compound & case & functional & d$_{min}$(H···N) for O-H···N hydrogen bonds donated by the surface [Å] & maximum change in Si–N bond length upon adsorption [Å] & maximum change in C–N bond length upon adsorption [Å] \\
\hline
SiH2(NEt2)2 adsorbed on α-quartz SiO2(0001) with 9.7 geminal silanols per nm² & coverage 0.70 per nm², intact & r2SCAN+rVV10 & 1.59 & 0.055 & 0.023 \\